Calculated properties

compound	symmetry	case	functional	remark	result
ordered PbS0.2Se0.6Te0.2	Cm	neutral selenium-site vacancy (site 2 of 3), supercell of 30 atoms	DFT (r2SCAN)	-	mean outward relaxation of the nearest neighbours around the defect -0.043 angstrom; largest atomic shift in the host crystal 0.284 angstrom
Pt5Se9Te	P1	neutral Se vacancy (site 2 of 9), 30-atom cell	r2SCAN+rVV10	-	mean outward relaxation of the nearest neighbours around the defect 0.020 angstrom; largest atomic shift in the host crystal 0.108 angstrom
ZnAl	P4/nmm	neutral zinc-site vacancy, supercell of 32 atoms	DFT (r2SCAN)	-	mean outward relaxation of the nearest neighbours around the defect -0.046 angstrom; largest atomic shift in the host crystal 0.064 angstrom
ScAl5N6	P3m1	neutral nitrogen-site vacancy (site 2 of 6), supercell of 48 atoms	hybrid DFT (HSE06)	-	mean outward relaxation of the nearest neighbours around the defect -0.058 angstrom; largest atomic shift in the host crystal 0.079 angstrom
TiRhCu4	F-43m	neutral rhodium-site vacancy, supercell of 24 atoms	DFT (r2SCAN)	-	mean outward relaxation of the nearest neighbours around the defect 0.021 angstrom; largest atomic shift in the host crystal 0.113 angstrom
HfNb5C3N3	P3m1	neutral C-on-N antisite (site 2 of 3), 48-atom cell	DFT (r2SCAN)	-	mean outward relaxation of the nearest neighbours around the defect -0.013 angstrom; largest atomic shift in the host crystal 0.020 angstrom
CdHg5Te6	Pm	neutral Te vacancy (site 2 of 6), 24-atom cell	DFT (r2SCAN)	doubtful: the result may have an error that comes from the set-up or the analysis	mean outward relaxation of the nearest neighbours around the defect -0.418 angstrom
YbRh2Si2	I4/mmm	neutral rhodium-site vacancy, supercell of 25 atoms	DFT (r2SCAN)	-	mean outward relaxation of the nearest neighbours around the defect -0.155 angstrom; largest atomic shift in the host crystal 0.166 angstrom